First-principles data

1. Σ3 (112) symmetric tilt grain boundary about the [11̄0] axis in CsCl-type NiAl, with an interstitial N, solute coverage 1.24 atoms/nm²: RPBE (remark: not checked against measurements) segregation energy from the same sort of site in bulk NiAl (negative if bound) (most stable site) -0.62 eV